According to r2SCAN on r2SCAN+rVV10 geometries, a surface Si atom (bonded to 3 Si, and to Cl of the adsorbate; 0.3 Å below the adsorbate-free surface's top heavy atom; one of 2 alike) beside reacted WCl5 (split into Cl3W (on Si) and 2 × Cl (on Si)) on adsorbate-free Si(100) with buckled Si-Si dimers in a p(2×2) arrangement (coverage 0.85 per nm²) (remark: other products may be lower) has a net Bader charge of the silicon atom in the ground state of 0.62 e, a Bader charge on core-ionised Si, counting the hole's positive charge of -0.48 e and a range of initial-state Si 2p3/2 core-level shifts among like atoms (max − min) of 0.07 eV.

At the harmonic transition-state theory on r2SCAN+rVV10//rev-vdW-DF2 level, the reaction Si2H6* → 2 SiH3* on Si-terminated Mo3Si(110) precovered with 5.9 I per nm² (1.35 nm² cell) (remark: the same calculation in rev-vdW-DF2 missed its lab check on clean surfaces' barriers; the layer rearranges into a higher form than its reference, and a lower one may exist) shows a log10 of the unblocked reaction probability per gas-surface encounter at 300 °C (no blocking by the layer) of -19.1.

According to ωB97X-D3(BJ), the reactant complex of the gas-phase ligand exchange ReCl5 + SiH2Cl2 → ReHCl4 + SiHCl3 (triplet) has a length of the Re–Cl bond that is cleaved in the reaction of 2.30 Å, a Re–Cl Mayer BO (bond cleaved in the reaction) of 1.00, a length of the Si–H bond that is cleaved in the reaction of 1.47 Å, a Si–H Mayer BO (bond cleaved in the reaction) of 0.93, a Re-H bond distance (bond that forms during the reaction) of 3.49 Å and a MBO of the Re–H bond that forms in the reaction of 0.00.

At the harmonic transition-state theory on r2SCAN+rVV10//rev-vdW-DF2 level, the reaction Co(acac)3* → Co(acac)2* + acac* on Si-terminated CoSi2(111) precovered with 16.1 Si per nm² (1.49 nm² cell, acac: acetylacetonate) (remark: the same calculation in rev-vdW-DF2 missed its lab check on clean surfaces' barriers; the barrier may be far too high, as the path may not begin at the reactant's lowest pose; DFT didn't follow the whole path; may be too fast, as any rise to the separated fragments isn't counted) shows a log10(k_f/s⁻¹) at 200 °C of -8.5, a log10(k_f/s⁻¹) at 300 °C of -4.2, a log10(k_f/s⁻¹) at 400 °C of -1.2 and a log10 of the fraction of gas-phase collisions with the surface that lead to reaction at 300 °C of -6.4.

According to optB86b-vdW on r2SCAN geometries, Fe on Si's site in RuSi (Pm-3m) (remark: not checked against measurements) has a defect formation energy of dissolved Fe, chemical potentials fixed by bulk Fe and bulk Si of 1.02 eV.

According to harmonic transition-state theory on r2SCAN+rVV10//rev-vdW-DF2, the splitting of adsorbed SiH4 into adsorbed SiH3 and one hydrogen adatom on Si-terminated NiSi2(111) with silicon predeposited at an areal density of 15.6 atoms/nm² (1.15 nm² cell) (remark: the same calculation in rev-vdW-DF2 missed its lab check on clean surfaces' barriers) has a log10(k_f/s⁻¹) at 200 °C of 3.0, a log10(k_f/s⁻¹) at 300 °C of 4.4, a log10(k_f/s⁻¹) at 400 °C of 5.5 and a log10 of the fraction of gas-phase collisions with the surface that lead to reaction at 300 °C of -7.7.

According to LAK with a full core hole on r2SCAN geometries, an O atom (neighbours In at 2.08 Å (which has 4 O), In at 2.11 Å (5 O), In at 2.17 Å (6 O)) in non-crystalline In2O3 (defect-free, quenched sample 7, 1 eV broadening, energy scale calibrated to ZnO's measured peak) (remark: such values missed their lab check; a learned potential made the glass) has an oxygen K-edge XAS onset (0.25 Mb cross-section threshold) of 530.96 eV, an intensity-weighted mean energy of the O K-edge absorption (528–548 eV) of 537.76 eV, a photon energy of the 1st of 3 absorption maxima at the oxygen K edge of 533.2 eV, an E_peak (O K-edge XAS, 2nd of 3 peaks) of 537.5 eV and an O K-edge XAS peak energy E_peak (3rd of 3) of 546.3 eV.

According to DD-PBE0 on HSE06 geometries, Au on the Al site (AuAl) in wurtzite aluminum nitride (P6_3mc, hexagonal) (charge -1, spin 1/2, about C3v symmetry, nucleus: Al with 4 N at 1.86 to 1.91 Å, 3.11 Å from the atom with the most spin, mean of 3 alike) has a ²⁷Al quadrupolar coupling constant of 4.07 MHz and a Voronoi spin population of the atom of 0.001 electrons.